Computed values

At the DFT (r2SCAN) level, intermetallic LiLaTl(10-11) (P-6m2) (remark: on the Li side of (10−11), next to La and Li) shows a barrier to splitting adsorbed CH4 in r2SCAN of 1.14 eV, a barrier to splitting gaseous CH4 in r2SCAN of 1.02 eV, an energy of CH4's fragments side by side in r2SCAN of 0.08 eV and a transition-state energy for splitting CH4 in r2SCAN of 1.02 eV. According to DFT (r2SCAN), Tb3Ni2B2N3(001) (I4/mmm) (remark: on the second side of (001), C next to Tb, H to N and Tb) has a barrier to splitting adsorbed CH4 in r2SCAN of 0.93 eV, a barrier to splitting gaseous CH4 in r2SCAN of 0.806 eV and a transition-state energy for splitting CH4 in r2SCAN of 0.81 eV. According to DFT (r2SCAN), intermetallic Hf2ZnAl3(10-11) (R-3m) (remark: on the Hf side of (10−11), next to Hf) has a barrier to splitting adsorbed CH4 in r2SCAN of 0.79 eV, a barrier to splitting gaseous CH4 in r2SCAN of 0.479 eV, an energy of CH4's fragments side by side in r2SCAN of -0.56 eV and a transition-state energy for splitting CH4 in r2SCAN of 0.48 eV. According to DFT (r2SCAN), neodymium diselenide(100) (P21/c) (remark: on (100), C next to Nd, H to Se) has a barrier to splitting adsorbed CH4 in r2SCAN of 2.48 eV, a barrier to splitting gaseous CH4 in r2SCAN of 2.363 eV, an energy of CH4's fragments side by side in r2SCAN of 2.22 eV and a transition-state energy for splitting CH4 in r2SCAN of 2.36 eV. At the DFT (r2SCAN) level, chalcopyrite copper gallium telluride(110) (remark: on (110), C next to Ga, H to Ga and Te) shows a barrier to splitting adsorbed CH4 in r2SCAN of 1.97 eV, a barrier to splitting gaseous CH4 in r2SCAN of 1.887 eV and a transition-state energy for splitting CH4 in r2SCAN of 1.89 eV. At the DFT (r2SCAN) level, the (10-12) facet of strontium gold phosphide SrAuP (P63/mmc) (remark: on (10−12), C next to Sr, H to P and Sr) shows a barrier to splitting adsorbed CH4 in r2SCAN of 1.49 eV, a barrier to splitting gaseous CH4 in r2SCAN of 1.308 eV and a transition-state energy for splitting CH4 in r2SCAN of 1.31 eV. At the DFT (r2SCAN) level, L12 MnPt3(111) (Pm-3m) (remark: on (111), C next to Mn, H to Mn and Pt) shows a barrier to splitting adsorbed CH4 in r2SCAN of 1.35 eV, a barrier to splitting gaseous CH4 in r2SCAN of 1.274 eV and a transition-state energy for splitting CH4 in r2SCAN of 1.27 eV. At the DFT (r2SCAN) level, the (210) surface of LiYbSb (Pnma) (remark: on (210), C next to Li and Yb, H to Li, Sb and Yb) shows a barrier to splitting adsorbed CH4 in r2SCAN of 1.51 eV, a barrier to splitting gaseous CH4 in r2SCAN of 1.295 eV and a transition-state energy for splitting CH4 in r2SCAN of 1.30 eV.